Computed values

We ran transition-state theory on r²SCAN+rVV10 on the etch step (*O)3Si(OH) + HF(g) + NH3(g) → (*O)2SiF(OH) + *OH + NH3(g) (HF breaking the Si-O back bond, with NH3 as the proton's relay) on noncrystalline SiO2 with a mixed termination of Me3SiO (2.1 per nm²) and OH (2.1 per nm²) (four-coordinate Si site, Si-O = 1.60/1.61/1.62/1.65 Å in the initial state, 1.61 Å bond dissociates, 1.45 nm² periodic cell) (remark: this method missed its lab check on barriers; a lower path may exist; a proton is already shared or passed in the adsorbed state; one patch of a glass that a learned potential made; one site of one small amorphous model; the products lie above the transition state) and found that its log10 of the rate constant of crossing the barrier in s⁻¹ (from the adsorbed state, 25 °C) is -14.4, its log10 of the rate constant of crossing the barrier in s⁻¹ (from the adsorbed state, 250 °C) is -2.4 and its log10 of the rate constant of crossing the barrier in s⁻¹ (from the adsorbed state, 600 °C) is 4.0.

When silicon incorporated on the lanthanum sublattice adjacent to fluorine incorporated on the oxygen sublattice in hexagonal lanthanum oxide [P-3m1] (charge 0, at a 4-fold site of O, C1 but nearly Cs symmetry, local vibrational mode: the highest of 2) is calculated with RPBE at r²SCAN's lattice (remark: its lab check passed, but had no case like this), the harmonic wavenumber is 639 cm-1.

When a Zn atom (with a share of the trapped electrons; neighbours O at 2.01, 2.09 and 2.11 Å; nearest metal Ga at 2.65 Å; 1.59 Å from the defect) at an O vacancy (charge 0; the missing O was bonded to 1 In, 1 Ga and 1 Zn; nearest metals Zn at 1.6 Å, Ga at 1.6 Å, In at 2.2 Å, Ga at 3.2 Å and Ga at 3.7 Å) in amorphous In-Ga-Zn oxide (In:Ga:Zn = 3:2:1) is calculated with LAK ΔSCF on r²SCAN geometries (remark: not checked against measurements; a learned potential made the glass), the core-level Zn 2p binding-energy shift (relative to its element's mean in the defect-free film) is 0.10 eV.

We ran DFT-r2SCAN on phosphorus incorporated on the nitrogen sublattice adjacent to beryllium incorporated on the gallium sublattice in gallium nitride (charge 0, Cs symmetry, local vibrational mode: the 2nd highest of 6, mostly of atoms other than the defect's Be, in a phonon gap) (remark: its lab check passed, but had no case like this) and found that its harmonic wavenumber is 451 cm-1.

When Sb-site O at the 90° Ga-core Shockley partial in cubic gallium antimonide [F-43m] (Burgers vector 1/6⟨112⟩, line along ⟨110⟩, glide plane (111), core structure: glide set, with the double-period reconstruction, one defect per 17.3 Å of line) is calculated with DFT-r2SCAN (remark: not checked against measurements; includes the potential of a charged line, which depends on the cell), the transition level above the bulk valence band (+1/-1, at the core) is 0.21 eV.

When NH2NH adsorbed on Mo(321) precovered with 2.4 (Cp) per nm² (1.67 nm² cell) is calculated with r²SCAN+rVV10//rev-vdW-DF2 (remark: the same calculation in rev-vdW-DF2 missed its lab check on clean surfaces; the layer has a lower arrangement that the search missed; the clean surface's cell may differ in width), the change in adsorption energy from the clean surface (positive if weaker) is 0.59 eV.

We ran DFT-PBEsol on Pca2₁ Hf0.75Zr0.25O2 with 3.12% Ge on the cation sites (zero external stress, one special quasi-random Hf23Zr8GeO64 cell, domain-wall-free switching with interchange of the spacer and polar layers) (remark: not checked against measurements; another path to the same state is lower) and found that its switching barrier is 71.9 meV per formula unit.

When an O atom (in C3H7O; bonded to C, and to Ti of the surface) of the adsorbed product of the step Ti(OiPr)4 → Ti(OiPr)3* + OiPr* on clean anatase TiO2(101) surface (areal coverage of 0.86 per square nanometer) is calculated with PBEsol ΔSCF on r²SCAN+rVV10 geometries (remark: not checked against measurements; the product may have lower forms), the core-level O 1s binding-energy shift (relative to O bonded to C and Ti in gaseous Ti(OiPr)4) is 0.03 eV.

We ran DFT-HSE06 on an O vacancy with 2 N in place of 2 O beside it near the interface of orthorhombic HfO2(100) on amorphous SiO2 (located 0.7 Å inside the orthorhombic HfO2 layer from interface 1) (remark: one site in one model; a lower state of another sort isn't counted; involves a charge at which two N have bonded as N2 or its anion; the defect moves or rebonds away from this site; includes a wider rearrangement of the stack; not checked against measurements) and found that its passivation reaction energy (negative if exothermic) exchanging atoms with N2 molecules and O2 molecules (Fermi level at mid-gap of orthorhombic HfO2) is 6.56 eV.

We ran r²SCAN ΔSCF on r²SCAN+rVV10 geometries on a C atom (bonded to 2 H and 2 C; one of 2 alike) of intact adsorbed 3-hexyne on adsorbate-free Cu(111) (areal coverage of 0.67 per square nanometer) (remark: its lab check passed, but had no case like this) and found that its core-level C 1s binding energy (from the Fermi level, calibrated to one measured line) is 284.61 eV.

We ran RPBE//rev-vdW-DF2 on the reaction HCl* → Cl* + H* on Al/Cu-terminated θ-CuAl2(101) and found that its activation barrier from the adsorbed reactant is 0.17 eV and its energy of the transition state relative to the gas-phase reactant is 0.19 eV.

We ran r²SCAN+rVV10 on the reaction Y-O + NH3 → Y-NH2 + H-O of one molecule with one Y-O bond in amorphous Y2O3 network (at one 2.33 Å bond picked for a low product, with the attacked Y bonded to 7 O, and the leaving O to 4 Y at angles of 103°, 132° and 139° to the bond, at the transition state) (remark: a learned potential made the glass; other bonds change too) and found that its imaginary wavenumber with the rest of the glass held still is 861 cm-1, its distance from the attacked Y to the leaving O is 3.72 Å, its distance from the attacked Y to the molecule's N is 2.70 Å, its distance from the molecule's N to the transferred H is 1.28 Å and its distance from the leaving O to the transferred H is 1.23 Å.